First-principles data

When sphalerite-structure AlN:(In,Y) with 16.7 at.% In and 16.7 at.% Y relative to all cations (stress-free, Al32In8Y8N48 SQS supercell, one configuration) is calculated with DFT-r2SCAN (remark: not checked against measurements), the ΔE vs. wurtzite (B4) is 48.5 meV per formula unit.

When an O atom (bonded to 1 In and 2 Ga; 3.72 Å from the defect) at an O vacancy (charge 0; the missing O was bonded to 1 In and 3 Ga; nearest metals Ga at 1.5 Å, Ga at 2.0 Å, Ga at 2.4 Å, In at 2.5 Å and Ga at 3.2 Å) in In-Ga-Zn oxide (amorphous, 1:4:1 metal atomic ratio) is calculated with DFT-r2SCAN (remark: not checked against measurements; a learned potential made the glass; with the core hole its sign may differ), the initial-state contribution to the O 1s binding energy shift from the average over O atoms in the defect-free film is -0.41 eV and the defect-induced initial-state shift in the O 1s binding energy of the same atom is 0.14 eV.

We ran DFT-r2SCAN on tungsten on the gallium site with added fluorine near the interface of a-HfO2 on a-InGaZnO4 (within non-crystalline InGaZnO4, 1.4 Å from interface no. 1) (remark: one site in one model; includes a wider rearrangement of the stack; not checked against measurements) and found that its energy required to remove the F atom to a free atom, with the Fermi level at the VBM of amorphous InGaZnO4 is 1.83 eV, its binding energy of F relative to a free F atom (positive if bound), Fermi level at midgap of amorphous InGaZnO4 is 2.59 eV and its energy required to remove the F atom to a free atom, with the Fermi level at the CBM of amorphous InGaZnO4 is 3.34 eV.

When a Ni atom occupying a Ta lattice site in rock-salt tantalum carbide (space group Fm-3m) is calculated with DFT-r2SCAN (remark: not checked against measurements), the algebraically smallest eigenvalue of P_ij, the elastic dipole tensor (positive if the crystal expands) is -1.8 eV, the intermediate principal elastic dipole component (sign convention: positive = expansive) is -1.8 eV and the largest principal value of the elastic dipole tensor (positive for lattice expansion) is 2.7 eV.

When H3PO4-mediated Si–N bond cleavage in the Si(NHSiH3)2(NH2)-NH2 cluster model of SiN_x in water (microsolvated by 3 extra waters, 1 mol/L etchant, associative route) is calculated with LC-ωPBE-D3(BJ)/SMD//B3LYP-D4 (remark: this method missed its lab check; rough, as its top isn't a saddle; ωB97M-V's Si-N barriers are far below those from measured etch rates), the Gibbs free energy of activation ΔG‡ at 25 °C for the greatest climb from the reactants or any previously reached minimum is 19.6 kJ/mol and the log10 of the per-bond transition state theory rate in s⁻¹ at 25 °C in 1 M etchant is 9.4.

We ran optB88-vdW on rev-vdW-DF2 geometries on an ordered monolayer of the carboxylic acid C13H26O2 (R-COOH → RCOO* + H*, R = dodecyl, H* on a surface anion) on bare AlN(10-10) (4.32 molecules per nm², 2 per cell) (remark: this kind of calculation missed its lab check; such changes were mostly too negative) and found that its vacuum level shift ΔE_vac on coating, excluding band bending is -0.51 eV.

When a single In atom adsorbed on W(211) is calculated with r²SCAN+rVV10 (remark: this method missed its lab check on barriers; the slab's magnetism may be an artefact), the E_a for hopping along the fast-diffusion direction is 0.269 eV and the E_a for hopping along the second-fastest diffusion direction is 1.260 eV.

When the reaction Si-O + NH3 → Si-NH2 + H-O of one molecule with one Si-O bond in amorphous TiSi2O6 (at one 1.61 Å bond picked as typical, with the attacked Si bonded to 4 O, and the leaving O to 2 Si at an angle of 134° to the bond) is calculated with r²SCAN+rVV10 (remark: a learned potential made the glass), the computed E_g (Γ point, unreacted cell without the molecule) is 3.67 eV and the computed Γ-point band gap of the supercell in the pre-reaction complex is 3.75 eV.

When the vapor-phase conversion of Mo(CO)5 into MoH(SH)(CO)5 via H2S oxidative addition is calculated with r²SCAN-D4//ωB97X-D3(BJ) (remark: the same calculation in ωB97M-V missed its lab check on transition metals' reaction enthalpies; the path may end in a higher isomer of the product), the H(products) − H(reactants) at 298 K is -33.1 kJ/mol.

We ran DD-PBE0 on r²SCAN+rVV10 geometries on a (110)-stacked superlattice of MgO and ZnO, both in the sodium chloride structure (alternating 1 and 1 cation layers, stress-free, space group P4/mmm) (remark: not checked against measurements) and found that its computed band gap is 4.14 eV.

We ran r²SCAN ΔSCF on r²SCAN+rVV10 geometries on a Pt atom (in C8H13Pt; bonded to 3 C, and to 4 Ta of the surface) of reacted Pt(MeCp)Me3 (split into C8H13Pt (on Ta) and CH3 (on Ta)) on bare Ta(110) (coverage 0.81 per nm²) (remark: not checked against measurements; other products may be lower; less sure for a transition metal in a compound) and found that its core-level Pt 4f7/2 binding-energy shift (relative to Pt bonded to 8 C in gaseous Pt(MeCp)Me3, after adding the adsorbate-free surface's work function) is -1.64 eV, its initial-state part of the Pt 4f7/2 shift (relative to Pt bonded to 8 C in gaseous Pt(MeCp)Me3, after adding the adsorbate-free surface's work function) is 1.13 eV and its final-state (screening) part of the Pt 4f7/2 shift (relative to Pt bonded to 8 C in gaseous Pt(MeCp)Me3, after adding the adsorbate-free surface's work function) is -2.77 eV.

We ran DFT-r2SCAN on N on O's site next to Ti on Hf's site in monoclinic HfO2 (space group P21/c) (charge -1, on the O site with 4 Hf at 2.14 to 2.25 Å) (remark: such values missed their lab check, which had only other elements; the frozen core may make Hf's shifts 10 to 20% too large) and found that its initial-state shift in Hf 4f core-electron binding energy (ΔCEBE) from its perfect-crystal value, for a single atom 2.6 Å from the defect center is -0.46 eV, its initial-state shift in Hf 4f core-electron binding energy (ΔCEBE) from its perfect-crystal value, for a single atom 2.7 Å from the defect center is -0.45 eV and its initial-state shift in Hf 4f core-electron binding energy (ΔCEBE) from its perfect-crystal value, for a single atom 3.0 Å from the defect center is -0.28 eV.